## sinoite (Si2N2O), ruthenium hopping between interstitial positions, path: the lowest for long-range travel along one line, charge +1
PBEsol results
remark: a rival form or path lies close; not checked against measurements
migration volume (positive if pressure raises the barrier): 7.3 Å^3

## aqueous half-reaction [RuF3(H2O)3] + e⁻ ⇌ [RuF3(H2O)3]⁻
r²SCAN-D4/SMD//B3LYP-D4 with no outer waters and a literature proton hydration energy results
remark: the same calculation in ωB97M-V/SMD missed its lab check; the method's mean absolute error on like measurements is 0.26 V
standard redox potential (vs. SHE): -1.23 V

## the second transition state in the aqueous cleavage of the Si-O bond of SiF2-O in the ring SiF2O(SiH2O)2 (a cluster model of strained SiO2) by water, 3 further explicit waters, in pure water, associative path; at this point: H transfer
ωB97M-V/SMD//B3LYP-D4 results
Si(central)–O(leaving) Wiberg index: 0.55
partial charge on the central Si from IAO population analysis: 1.96 e
net atomic charge of the leaving O from IAO population analysis: -1.03 e

## RhCl2⁺ formation from gas-phase RhHCl2 (e⁻ + RhHCl2 → RhCl2⁺ + H + 2e⁻)
CCSD(T)//ωB97X-D3(BJ) results
remark: not checked against measurements; a ground state's spin is unsure
thermochemical threshold at 0 K: 12.51 eV

## gaseous Mo(PMe3)⁺, sextet, cation of: (trimethylphosphine)molybdenum
ωB97X-D3(BJ) results
R_Mo–P: 2.494 Å

## amorphous In-Ga-Zn oxide (In:Ga:Zn = 1:2:1), O atom (of a hydroxyl; neighbours Zn at 1.91 Å (which has 5 O), Ga at 2.02 Å (5 O); H at 0.967 Å; 0.97 Å from the defect) at interstitial H (charge -1; as a hydroxyl; nearest metals Zn at 2.3 Å, Ga at 2.4 Å, Zn at 2.9 Å, In at 2.9 Å and Ga at 3.0 Å)
r2SCAN results
remark: not checked against measurements; a learned potential made the glass; metals trap two of the electrons, and in HSE06 such forms are almost never as stable as charge +1; includes a lasting rearrangement of the glass; without the cell's charged background, about 0.2 eV higher per unit of positive charge; with the core hole its sign may differ
initial-state O 1s core-level binding energy shift relative to the O average in the defect-free film: 0.28 eV
initial-state ΔBE(O 1s) vs. the same atom without the defect: 0.43 eV

## [Zn(H2NSO3)(H2O)5]⁺ dissolved in water, octahedral, singlet, ligand bound by 1 amide N; ligand, in any protonation state: sulfamate
B3LYP-D4/C-PCM with no outer waters results
harmonic wavenumber of the highest-frequency mode: 3823 cm⁻¹

## rutile TiO2, (101) film strained 25% of the way to the lattice of MoO2, space group P1, the ideal rutile cell's axes, single domain at 0 K and fixed strain
PBEsol results
remark: the same calculation in r2SCAN+rVV10 missed its lab check; its symmetry isn't settled; undoped rutile TiO2 comes out much too soft
cross-plane relative permittivity εr from the D–E chord between ±1 MV/cm: 402
out-of-plane ΔP at 1 MV/cm (stiffer polarity): 35.38 μC/cm2
dielectric energy storage density under 1 MV/cm perpendicular to the film for the stiffer field sign: 12.04 J/cm³

## amorphous AlN, one He atom, at one cell's lowest site, centred 2.29 Å from the nearest atom of the undisturbed glass, closest contact He to Al 2.34 Å
rev-vdW-DF2 on r²SCAN+rVV10 geometries results
remark: not checked against measurements; a learned potential made the glass
incorporation energy relative to the isolated gas species (negative if bound): 0.59 eV

## HF_ads → F_ads + H_ads on the (0001) surface of ruthenium
rev-vdW-DF2 results
breaking F-H bond distance at the TS: 1.29 Å
absolute value of the transition-state imaginary frequency, frozen slab: 1083 cm⁻¹
Bader charge on the adsorbate in the transition state (net): -0.44 e
ZPE difference between transition state and initial state: -0.15 eV

## reaction Mo((CH3)3CN)2Cl2(g) + 3/4 (CH3)2NNH2(g) → Mo(s) + 5/2 CH3C(CH3)NH(g) + 3/4 CH3NCH2(g) + 1/4 CH3CN(g) + 2 HCl(g)
optB88-vdW//rev-vdW-DF2 results
remark: this method missed its lab check, putting depositions too far uphill
ΔE_elec of reaction: 3.31 eV
ΔrG at 200 °C, pi = 1 bar for every gas: 0.03 eV
ΔrG at 300 °C, pi = 1 bar for every gas: -0.57 eV
ΔrG at 400 °C, pi = 1 bar for every gas: -1.17 eV

## LuNi2B2C in I4/mmm, tetragonal, after r2SCAN structural relaxation
r2SCAN results
average Fermi velocity: 4.54 ×10⁵ m/s

## clean Cu(111), reaction HfCp(NMe2)3 → C11H22HfN3* + H* (by C-H scission; HfCp(NMe2)3 = (cyclopentadienyl)tris(dimethylamido)hafnium) at a full inhibitor layer of diethyl sulfide (bound by Et2S → C4H9S* + ½ H2; 2.7 per nm²), less one molecule per cell,, slab cell with a surface area of 1.48 nm²
optB88-vdW//r²SCAN+rVV10 results
remark: not checked against measurements
reaction energy to the adsorbed products, relative to the separated reactants: -0.30 eV

## fluorine on nitrogen's site in a stack of monoclinic HfO2(010) sandwiched between TiN(001) electrodes with 3.7 more oxygen atoms per nm², interface 1, electrode-side interfacial plane, coordination 5 Ti, 9.4×10^13 cm^-2
HSE06 results
remark: one site in one model
qB(F), the net Bader charge: -0.88 e

## amorphous In-Ga-Zn-O (In:Ga:Zn = 2:1:2), O atom (bonded to 1 Ga and 2 Zn; 3.28 Å from the defect) at interstitial H (charge -1; as a hydroxyl; nearest metals Ga at 2.5 Å, Ga at 2.6 Å, Zn at 2.7 Å, Zn at 2.7 Å and Zn at 3.0 Å)
LAK on r²SCAN geometries results
remark: such values missed their lab check; a learned potential made the glass; it may ionize in a larger cell; metals trap two of the electrons, and in HSE06 such forms are almost never as stable as charge +1; includes a lasting rearrangement of the glass
oxygen-17 quadrupolar coupling C_Q: 4.18 MHz

## the reaction RuCl* + H* → Ru* + HCl* on Ru/Si-terminated CsCl-type RuSi(110)
rev-vdW-DF2 results
remark: this method missed its lab check
activation energy relative to the separately adsorbed reactants: 1.56 eV

## F at the Rh(111)/TaN(0001) coincidence interface with N-terminated WC-type TaN, 1.00 nm² of interface per solute atom, surface cell ratio 16:13, relative rotation 13.9°, residual TaN strain 1.5% / 1.5%
r2SCAN results
remark: not checked against measurements; an idealized interface, with no sites tried inside the TaN; the fracture surfaces are metastable; the host has moments that may be an artifact
E_seg,FS (solute, bulk Rh substitutional site to TaN fracture surface, negative if bound): -6.63 eV

## YRuGa3 in Pm-3m, cubic
r2SCAN results
unit-cell edge length a: 6.388 Å

## gas-phase ion-pair formation e⁻ + ZrF2(NMe2)2 → ZrF2(NMe2)⁺ + NMe2⁻ + e⁻
B2GP-PLYP-D3(BJ)//ωB97X-D3(BJ) results
remark: not checked against measurements
thermochemical threshold at 0 K: 10.03 eV

## protonolysis reaction TaI5(g) + N2H4(g) → Ta(NH2NH)I4(g) + HI(g)
r²SCAN-D4//ωB97X-D3(BJ) results
remark: the same calculation in ωB97M-V missed its lab check on transition metals' reaction enthalpies
enthalpy change from reactants to products at 298 K: -35.0 kJ/mol

## clean W(110), reaction Hf(OtBu)4 → Hf(OtBu)3* + OtBu* (Hf(OtBu)4 = tetrakis(tert-butoxo)hafnium) at a full inhibitor layer of acetic acid (bound by AcOH → C2H3O2* + ½ H2; 7.4 per nm²), less one molecule per cell,, slab cell with a surface area of 1.48 nm²
optB88-vdW//r²SCAN+rVV10 results
remark: not checked against measurements; from a constrained structure, not a true saddle; the inhibitors move aside, over an unknown barrier
transition-state energy referenced to the reactants at infinite separation: 4.86 eV
surface reaction barrier starting from the adsorbed state: 5.75 eV
shift of the transition-state energy by the inhibitor, inhibited less uninhibited surface, each at its best site: 7.28 eV

## the gas-phase dissociative electron attachment e⁻ + AsMe2(NHMe) → AsMe2⁻ + NHMe
PBE0-D3(BJ)//ωB97X-D3(BJ) results
remark: not checked against measurements
thermochemical threshold at 0 K: 1.99 eV

## gas-phase dissociative ionization e⁻ + SnEt2Cl → SnEt2 + Cl⁺ + 2 e⁻
B2GP-PLYP-D3(BJ)//ωB97X-D3(BJ) results
remark: not checked against measurements
thermochemical threshold at 0 K: 15.92 eV

## rs-ZnO with 25 cation% Sr, zero stress, one Zn36Sr12O48 special quasirandom structure (SQS)
r2SCAN results
remark: not checked against measurements
cell parameter a: 4.563 Å

## tetragonal (P42/nmc) phase of HfO2 doped with Al on 6.25% of cation sites, with 1.56% of the O sites vacant for charge compensation, epitaxial constraint: polar phase (111), biaxial strain -2%, orientation of lowest energy for this phase, 1 SQS, Hf30Al2O63
PBEsol results
remark: the same calculation in r2SCAN+rVV10 missed its lab check; the tetragonal cell is distorted, and is tetragonal only on average
tr(ε^S)/3 (static, relative): 26.4
out-of-plane static permittivity at fixed strain, fourfold axis about 55° from the film normal: 28.3
smallest principal static relative permittivity, strain-clamped: 20.0
intermediate principal value of the clamped static dielectric tensor: 26.9
maximum principal value of the clamped static dielectric tensor (constant strain): 32.4

## conversion of aqueous [Cu(H2O)6]²⁺ to [Cu(C5H7O2)(H2O)4]⁺ with uptake of one C5H7O2⁻ and loss of 2 H2O, ligand, in any protonation state: acetylacetonate
r²SCAN-D4/SMD//B3LYP-D4 with 12 explicit outer waters results
remark: the same calculation in ωB97M-V/SMD missed its lab check; the method's mean absolute error on like measurements is 1.9 log units
decadic logarithm of the complexation constant at 25 °C: 13.4

## gas-phase ion-pair formation e⁻ + Ti(vinyl)4 → Ti(vinyl)3⁺ + C2H3⁻ + e⁻
r²SCAN-D4//ωB97X-D3(BJ) results
remark: not checked against measurements
thermochemical threshold at 0 K: 8.12 eV

## a free-standing (001) film of 6 cation layers cut from polar orthorhombic (Pca21) HfO2, polar axis c, at -1.5% biaxial strain, with 1 × (OH⁻ added on the positive face and H⁺ added on the negative face) per 25 Å² cell
r²SCAN on r²SCAN+rVV10 geometries results
remark: not checked against measurements
specific surface energy (mean of both faces, relative to the equally strained crystal and free H2O at 0 K): 1.37 J m⁻²
energy relative to the bulk monoclinic (P21/c) phase without strain and free H2O at 0 K: 456.2 meV per cation
excess energy of the equally strained parent bulk over the zero-strain bulk monoclinic polymorph (P21/c): 93.3 meV per cation

## Ga2O3 in the amorphous phase, O atom (bonded to 3 Ga; 2.56 Å from the defect) at an O vacancy holding two H (charge 0; as two H on metals; the missing O was bonded to 3 Ga; nearest metals Ga at 1.7 Å, Ga at 1.9 Å, Ga at 2.1 Å, Ga at 2.9 Å and Ga at 3.2 Å)
r2SCAN results
remark: not checked against measurements; a learned potential made the glass; with the core hole its sign may differ
initial-state O 1s core-level binding energy shift relative to the O average in the defect-free film: 0.02 eV
initial-state ΔBE(O 1s) vs. the same atom without the defect: -0.07 eV

## RuAl(110), terrace coverage 1.0 Cl/nm², etch step *Al + *Cl → AlCl(g) (the Al is an adatom, and takes Cl from the terrace), A = 1.00 nm² per surface cell
RPBE//r²SCAN+rVV10 results
remark: not checked against measurements; its electronic state is in doubt; r2SCAN+rVV10's magnetism here may be an artefact
Ea: 0.28 eV
reverse reaction barrier with the products still adsorbed: 0.95 eV
overall activation energy with desorption included, taken as the largest climb from any state to a later one: 2.60 eV

## monoclinic ZrO2 in P2_1/c, monoclinic, point defect O_i, charge +1, spin 1/2, about C1 symmetry, nucleus: O with 3 Zr at 2.07 to 2.15 Å and 1 O at 2.24 Å, 2.24 Å from the atom with the most spin
DD-PBE0 on HSE06 geometries results
remark: this charge is never the stable one
¹⁷O hyperfine coupling (Axx + Ayy + Azz)/3: -26.5 MHz
axial component of the ¹⁷O hyperfine tensor, (A∥ − A_iso)/2: -28.5 MHz
¹⁷O NQCC: -1.79 MHz
net unpaired spin inside the atomic Voronoi polyhedron: 0.169 electrons

## amorphous phase of InGaZnO4 (270 K/ps quench), Zn atom (bonded to 4 O; to 3 O without the defect; 3.82 Å from the defect) at interstitial H (charge -1; as H on metal; nearest metals Zn at 1.6 Å, Zn at 1.8 Å, In at 2.7 Å, Zn at 3.2 Å and Zn at 3.6 Å)
r2SCAN results
remark: not checked against measurements; a learned potential made the glass; the structure isn't a minimum in HSE06; usually not the lowest form at this charge; without the cell's charged background, about 0.2 eV higher per unit of positive charge; with the core hole its sign may differ
initial-state Zn 1s core-level binding energy shift relative to the Zn average in the defect-free film: -0.14 eV
initial-state ΔBE(Zn 1s) vs. the same atom without the defect: -0.41 eV